{"compound": "CoNi2Cu", "space_group": "P4/mmm, tetragonal", "system": "Pd_Cu defect, substituted fraction x = 1/8", "method": "DFT (PBEsol)", "lattice parameter a [Å]": 2.472, "c-axis length [Å]": 7.017, "average distance from the impurity site to the 12 nearest atoms [Å]": 2.533, "volume change per atom [%]": 1.221}